compound	symmetry	system	method	result
ZrHfN	P-42_1m, No. 113	2 + 2 superlattice	SevenNet-l3i5 (machine-learned potential)	volume 16.0 Å³/atom
TaNbCN	P3m1	2 + 2 superlattice	SevenNet-0 (machine-learned potential)	volume 11.2 Å³/atom
CuAu3Sb4	P2/m, No. 10	-	PET-OMAD-S (machine-learned potential)	shear modulus (Hill average) 20.31 GPa; Young's modulus (Hill average) 56.77 GPa; highest zone-centre vibration of the computed cell 182.6 cm⁻¹; Poisson's ratio (Hill average) 0.398; longitudinal speed of sound in a polycrystal 3.337 km/s; transverse speed of sound in a polycrystal 1.376 km/s
Ti2SrBaO6	P4/mmm, No. 123	2 + 2 superlattice	DFT (PBEsol)	volume 12.2 Å³/atom